Simulation summary

With LAK ΔSCF on r²SCAN geometries, we obtain for an O atom (bonded to 4 Hf at 2.06 to 2.56 Å; 3.8 Å into the amorphous HfO2 from the electrode's outer plane) in a stack of amorphous HfO2 between TaN(001) electrodes with 4.8 more O per nm² (remark: atoms' shifts narrowly missed their lab check; one small model of the interface; the stack has a lower, rebuilt form; the shift's zero is unsure by a few tenths of an eV) a core-level O 1s binding-energy shift (relative to the mean line 3 to 5.5 Å from the metal in the amorphous HfO2) of 0.33 eV.

With HSE06 ΔSCF on r²SCAN+rVV10 geometries, we obtain for an O atom (in CO2; bonded to C, and to Si of the surface) of reacted CO2 (turned into C2H3O2 (with CH3 from the slab, on Si)) on CH₃-capped (101) facet of SiO₂ in the α-cristobalite phase with 4.9 Si–CH₃ bonds per nm² (surface coverage 0.61 nm⁻²) (remark: not checked against measurements; other products may be lower) a core-level O 1s binding-energy shift (relative to O bonded to C in gaseous CO2) of -3.48 eV.